According to r2SCAN, hexagonal SiC (4H, P6₃mc) containing 7.6×10²⁰ Sb atoms/cm³ in place of 1.56% of the C atoms (periodic supercell, dopant charge state q = 0, h site next to 4 Si, undoped r2SCAN cell parameters, site point group 3m, SOC not included) (remark: not checked against measurements; another form is close in energy, and other methods may prefer it) has a number of free electrons per dopant atom of 1. At the ωB97M-V//PBE0-D3(BJ) level, the gas-phase reaction MgCl → Mg + Cl (remark: not checked against measurements) shows a bond dissociation energy at 298 K (as an enthalpy) of 299.9 kJ mol⁻¹, a free energy change ΔG for the reaction at 298 K, 1 bar of 276 kJ mol⁻¹, a free energy change ΔG for the reaction at 500 K, 1 bar of 259 kJ mol⁻¹ and a free energy change ΔG for the reaction at 700 K, 1 bar of 242 kJ mol⁻¹. At the ωB97M-V//ωB97X-D3(BJ) level, gaseous GeFI (name: fluoroiodogermylene) (remark: not checked against measurements) shows an adiabatic IP of 9.27 eV and an AEA of 1.40 eV. According to LAK on r2SCAN+rVV10 geometries, 2H-MoSe2 (P63/mmc) with Ta on 4.17% of the Mo sites (6.7×10²⁰ cm⁻³) (bulk layered crystal, periodic array of neutral dopants, at the undoped r2SCAN+rVV10 lattice, no spin-orbit coupling) (remark: not checked against measurements; the sampled k-points may miss some valleys) has a VBM position above E_F of 0.247 eV and a conduction band edge energy measured from the Fermi level of 1.277 eV.